a single Mo adatom on monolayer 1T-ZrS2 by HSE06//r²SCAN+rVV10 (remark: the same calculation in r2SCAN+rVV10 missed its lab check on barriers; assumes that the spin changes freely along the path) → lowest hopping diffusion barrier 1.579 eV
β-Si3N4(0001) surface with 6.0 OH and 6.0 NH groups per nm², N atom (in C11H24N3Zr; bonded to H, 2 C and Zr) of reacted ZrCp(NMe2)3 (turned into C11H24N3Zr (with H from the slab, on O)), coverage 0.67 × 10¹⁴ cm⁻² by HSE06 ΔSCF on r²SCAN+rVV10 geometries (remark: its lab check passed, but had no case like this; the surface is metastable, as it has a lower form; other products may be lower) → N 1s core ionization energy (relative to the vacuum level of the surface with no adsorbate, calibrated using one experimental peak) 405.19 eV, nitrogen 1s core-electron binding energy shift (ΔCEBE) from the same level in the substrate 2.29 eV
Mg at the symmetric Σ11 (332)[1-10] tilt GB in face-centered cubic Al, Al-site substitution, solute areal density 0.89 nm⁻² by r²SCAN + Landauer transport (remark: this method missed its lab check on pure metals' clean boundaries; may not be converged) → additional specific resistance due to the solute -0.002 fΩ m², specific resistance (resistance × area) 0.365 fΩ m², mean electron reflection probability 33.6 %, G/A (Landauer) 0.9222 ×10¹⁵ S/m²
AlH(CH3) on Al3Ti(110) with Al termination and an Cl precoverage of 10.0 per nm², 1.4 nm² surface supercell by rev-vdW-DF2 (remark: the surface itself rearranges; the layer rearranges into a lower form than its reference; an adsorbed state may be short-lived; may include a further rebuilding of the surface) → r(Al–C) within the adsorbate 1.95 Å, r(C–H) within the adsorbate 1.10 Å, r(Al–H) within the adsorbate 1.58 Å
WC (P-6m2), Br migration by the interstitial mechanism, at rest Br takes a site of C and pushes that atom out, in the fastest direction, within the (001) plane by PBEsol + harmonic transition-state theory on rescaled r²SCAN geometries and vibrations (remark: not checked against measurements; the small cell strains the interstitial, raising its energy; the small cell strains the saddle, raising its energy; one saddle of the network is mostly a move of host atoms, with an assumed prefactor; a lower path may have been missed; most of the impurity would be trapped at vacancies, so a measured diffusivity would be lower) → log10 of the diffusion coefficient in m²/s at 100 °C -87.6, log10 of the diffusion coefficient in m²/s at 400 °C -51.6, log10 of the diffusion coefficient in m²/s at 800 °C -35.0, Arrhenius activation energy E_a of diffusion at 400 °C 5.96 eV, log10 D_0 (D_0 in m²/s, T = 400 °C) -7.0
gaseous Ni(OH)(iPr-amd), name: (N,N'-diisopropylacetamidinato)(hydroxo)nickel by PBE0-D3(BJ)//ωB97X-D3(BJ) (remark: not checked against measurements; the double hybrid and the other functionals disagree) → VEA 0.47 eV
P substituting for Ti at the (101) twin boundary in C54 TiSi2, 2.49 solute atoms per nm², with a the shortest axis and c the longest by r²SCAN + Landauer transport (remark: this method missed its lab check on pure metals' clean boundaries; the solute changed the boundary's structure; may not be converged) → additional specific resistance due to the solute 0.172 fΩ m², specific resistance (resistance × area) 1.15 fΩ m², mean electron reflection probability 42.6 %, G/A (Landauer) 0.3693 ×10¹⁵ S/m²
a single Al adatom on Nb(100) by r²SCAN+rVV10 (remark: this method missed its lab check on barriers) → lowest hopping diffusion barrier 1.216 eV, energy barrier for the exchange mechanism with a surface atom 1.398 eV
otherwise bare GaN(10-10), reaction GaCl2* → GaCl* + Cl* (decomposition of an adsorbed fragment; the group's Cl moves to a surface N atom that is two bonds from its site, and its Ga atom bonds to a surface Ga atom that is three or more bonds from its site) at two bonded surface atoms (Ga-H and N-GaCl2), surface cell area 1.32 nm² by rev-vdW-DF2//r²SCAN+rVV10 (remark: r2SCAN+rVV10 missed its lab check on barriers; a higher saddle may lie on the way; a spin crossing wasn't calculated; the surface rearranged as it relaxed) → barrier height 2.42 eV, reverse activation barrier E_a(rev) 0.30 eV
reaction Co(acac)3* → Co(acac)2* + acac* on Si-terminated CoSi2(111) precovered with 4.0 Si per nm², 1.49 nm² cell, acac: acetylacetonate by r²SCAN+rVV10//rev-vdW-DF2 (remark: the same calculation in rev-vdW-DF2 missed its lab check on clean surfaces' barriers; DFT didn't follow the whole path) → forward barrier E_a,fwd, referenced to the adsorbed reactant 0.33 eV, transition-state energy relative to the gas-phase reactant -1.20 eV
Zr/Zr(0001), single adatom at a B-type step by transition-state theory on PBEsol (remark: the same calculation in r2SCAN+rVV10 missed its lab check on barriers; only a scale, as the barrier is under 3 kT) → terrace hopping rate per path at 25 °C 7.3e+11 s⁻¹, terrace hopping rate per path at 100 °C 8.2e+11 s⁻¹, terrace hopping rate per path at 250 °C 9.2e+11 s⁻¹, terrace hopping rate per path at 400 °C 9.9e+11 s⁻¹
outward diffusion of C at the Ni-terminated δ-Ni2Si(100) surface, axes b < a < c, 1.9 C atoms/nm², from its most stable site 2.15 to 4.3 Å deep to that up to 2.15 Å deep by rev-vdW-DF2 (remark: not checked against measurements; the saddle leads to a state with a displaced host atom) → overall energy barrier without zero-point correction 0.74 eV, ΔZPE‡ -0.04 eV, attempt frequency at 300 °C 9.1e+12 s⁻¹